{"compound": "HI adsorbed on Si-terminated IrSi(011) (axes b < a < c) precovered with 8.9 I per nm²", "system": "1.57 nm² cell", "method": "rev-vdW-DF2", "I–H bond distance in the adsorbate [angstrom]": 1.65}
{"compound": "reaction Hf(cyclo[CCHCHCHCH])(NH)* → Hf(NH)* + cyclo[CCHCHCHCH]* on Hf/N-terminated HfN(100)", "method": "r2SCAN+rVV10//rev-vdW-DF2", "remark": "this method puts whole depositions too far uphill", "Δ_rE for separately adsorbed species [eV]": 1.47}
{"compound": "perovskite BaZrO3 with 1 Zn and 2 Nb both substituting for Zr per 8 formula units", "system": "lowest-energy configuration found, zero stress, space group P4/m, pseudocubic axes with a ≤ b ≤ c", "method": "DFT (LDA)", "remark": "the same calculation in PBEsol on the r2SCAN+rVV10 structure missed its lab check", "ion-clamped dielectric constant in the a direction": 5.11, "ion-clamped dielectric constant along b": 5.07, "ε_∞ (E ∥ c)": 5.07}
{"compound": "amorphous SiO2 bearing free OH, reconstructed and then loaded with 5.5 HF per square nanometre", "system": "recoil ejection of SiF2(OH) from the surface, individual trajectory after a 14.24 eV surface-normal kick toward the vacuum on SiF2(OH) as a whole, linked to the slab by 1 Si–O bond, its Si located 1.40 Å below the uppermost atom, 1.45 nm² cell at 0 K", "method": "r2SCAN molecular dynamics", "remark": "a learned potential made the glass", "perpendicular kinetic energy E_⊥ of SiF2(OH) at 127.3 fs [eV]": 0.75, "perpendicular kinetic energy E_⊥ of SiF2(OH) at 164.8 fs [eV]": 0.69, "perpendicular kinetic energy E_⊥ of SiF2(OH) at 204.96 fs [eV]": 0.70}
{"compound": "Re substituting for Ti in amorphous Ti47N33O20", "system": "site average", "method": "PBEsol on r2SCAN geometries", "remark": "not checked against measurements; a learned potential made the glass", "substitution energy relative to bulk Re and bulk Ti [eV]": 3.62}
{"compound": "OH- and H-passivated Si(100)-2×1 (one of each per dimer, OH lining one side of the row and H the other)", "system": "F atom (in a molecule with no bond to the surface; bonded to Cl; accepting an H bond from O; one of 2 alike) of intact adsorbed ClF3, surface coverage 0.85 nm⁻²", "method": "r2SCAN ΔSCF on r2SCAN+rVV10 geometries", "remark": "not checked against measurements; the surface is metastable, as it has a lower form; at best metastable, as a reacted form is lower; less sure, as electrons probably drifted into a level that the hole pulls down", "F 1s core-level shift vs. gas-phase ClF3 (F bonded to Cl, F–Cl bond length 1.71 Å) [eV]": -3.68, "final-state (screening) part of the F 1s shift (relative to F bonded to Cl in gaseous ClF3, F-Cl 1.71 Å) [eV]": -2.52}
{"compound": "4H-polytype SiC(000-1) with one H atom bonded to each outermost C", "system": "etch step (*Si)3CH + F(g) → (*Si)3C• + HF(g) (F• taking H), 0.98 nm² supercell", "method": "r2SCAN+rVV10", "remark": "on the hexagonally stacked one of this polytype's two terraces", "ZPE correction to the reaction energy (separated reactants → separated products) [eV]": -0.04}
{"compound": "interstitial H in amorphous In-Ga-Sn-Zn oxide (In:Ga:Sn:Zn = 2:1:1:2)", "system": "mean over O sites bonded to 1 In + 3 Zn", "method": "DFT-r2SCAN", "remark": "a learned potential made the glass; not checked against measurements", "ΔE relative to the O-site average, q = +1 [eV]": -0.24}
{"compound": "NH2 adsorbed on Ru(0001) precovered with 1.3 hfac per nm²", "system": "1.59 nm² cell, hfac: hexafluoroacetylacetonate", "method": "r2SCAN+rVV10//rev-vdW-DF2", "remark": "the same calculation in rev-vdW-DF2 missed its lab check on clean surfaces; the clean surface's cell may differ in width", "change in adsorbate binding energy from the clean surface (positive = weakened, negative = strengthened) [eV]": -0.04}
{"compound": "reaction Al(Me-amd)Cl* → AlCl* + Me-amd* on Al-terminated Ni2Al3(10-11)", "system": "Me-amd: N,N'-dimethylacetamidinate", "method": "harmonic transition-state theory on RPBE//rev-vdW-DF2", "log10 of the forward rate constant in s⁻¹ at 200 °C": 7.8, "log10 of the forward rate constant in s⁻¹ at 300 °C": 8.9, "log10 of the forward rate constant in s⁻¹ at 400 °C": 9.7, "log10 of the site-normalized backward rate constant in s⁻¹ at unit coverages, 300 °C": 2.6}
{"compound": "alpha-aluminum oxide", "space_group": "R-3c, No. 167", "system": "complex formed by a zinc-for-aluminum substitution and a chlorine-for-oxygen substitution (ZnAl–ClO), charge +1, spin 1/2, about C1 symmetry, nucleus: Cl with 3 Al at 2.14 to 2.25 Å and 1 Zn at 2.41 Å, part of the defect, 2.7 Å from the atom with the most spin", "method": "r2SCAN on HSE06 geometries", "remark": "the isotropic part lacks core polarization; in a test radical the isotropic part was over 25% off the all-electron value", "isotropic part of the ³⁵Cl hyperfine interaction [MHz]": 0.41, "axial part b of the chlorine-35 hyperfine interaction (where A∥ = a + 2b) [MHz]": 2.19}
{"compound": "HfAl3", "space_group": "I4/mmm, No. 139", "system": "one added atom of hafnium, on the Al sublattice, displacing the host Al, D0_22 type", "method": "PBEsol + dilute-defect thermodynamics", "remark": "not checked against measurements; may not be converged with the cell's size", "effective defect formation energy in the stoichiometric compound at low temperature [eV]": 2.20}